First-principles data

Q: What does r²SCAN+rVV10 give for a Bi2TeO5(100)/Ga2AsP(001) [zincblende (100)] stack?
A: The ideal work of separation is 0.688 J m⁻², the shortest film–substrate distance is 1.94 angstrom and the interface dipole potential is -1.21 eV.

Task: estimate the r²SCAN, harmonic result for Ta3AlC2 (space group P63/mmc).
Answer: lowest zone-center optical phonon frequency from r2SCAN (imaginary modes shown as negative) 50 cm^-1, highest zone-centre mode frequency from r²SCAN, neglecting LO–TO splitting 698 cm^-1, lowest wavenumber of the cell-doubling phonons calculated with r2SCAN (negative if imaginary) 32 cm^-1, phonon ω_min (r2SCAN, negative if imaginary, else 0) 0 cm^-1, highest r2SCAN phonon frequency 703 cm^-1 and phonon DOS centroid (r2SCAN) 339 cm^-1

Task: estimate the r²SCAN+rVV10 with HSE06 band edges result for F-43m BAs(100) on I-42d AgInTe2(001).
Answer: VBO (BAs − AgInTe2) 0.691 eV and CBO (BAs − AgInTe2) 1.65 eV

Task: estimate the r²SCAN+rVV10 with HSE06 band edges result for SnSb2Te4(0001) grown on Sb2S3(100).
Answer: VBO (SnSb2Te4 − Sb2S3) 0.799 eV and CBO (SnSb2Te4 − Sb2S3) -0.767 eV

Task: estimate the r²SCAN+rVV10 with HSE06 band edges result for Pm-3m CsPbBr3(110) on Pm-3m BaSnO3(110), fit 2.
Answer: VBO (CsPbBr3 − BaSnO3) 3.35 eV and CBO (CsPbBr3 − BaSnO3) 1.79 eV

Q: What does r²SCAN+rVV10 give for a NiSi(001)/Ca2SiO4(100) stack (remark: this method failed a lab check: work of separation)?
A: The ideal work of separation is 1.37 J m⁻².

Q: What does DFT (PBEsol) give for SrNi5P2 (space group Immm) (compare: mixture)?
A: The volume V from the PBE functional revised for solids (PBEsol) is 13.27 Å^3/atom, the PBEsol formation energy is -0.615 eV per atom and the highest PBEsol on-site magnetic moment is 0.00 Bohr magnetons.

Task: estimate the r²SCAN+rVV10 with HSE06 band edges result for PbBr2(001) grown on rhombohedral Al2O3(01-12), fit 2.
Answer: VBO (PbBr2 − Al2O3) 1.42 eV and CBO (PbBr2 − Al2O3) -3.27 eV

Q: What does r²SCAN+rVV10 give for a BeTe(110)/Ca4Sb2O(001) stack?
A: The ideal work of separation is 0.252 J m⁻², the shortest film–substrate distance is 3.45 angstrom and the interface dipole potential is -0.150 eV.

Q: What does r²SCAN+rVV10 give for Ni(111)/Na2O(110) (remark: this method failed a lab check: a work of adhesion's change between two substrates)?
A: The ideal work of separation is 1.23 J m⁻², the interfacial work of adhesion (bounded above by 2γ of the metal) is 1.23 J m⁻² and the contact angle is 120 degrees.

Task: estimate the r²SCAN+rVV10 with HSE06 band edges result for HfS2 on Bi2Se3 (remark: this method failed a lab check: barrier for holes).
Answer: VBO (Bi2Se3 − HfS2) 0.531 eV

Q: What does r²SCAN+rVV10 with HSE06 band edges give for LiF(100) grown on BaSrTi2O6(110) [perovskite (100)]?
A: The VBO (LiF − BaSrTi2O6) is -2.64 eV and the CBO (LiF − BaSrTi2O6) is 5.91 eV.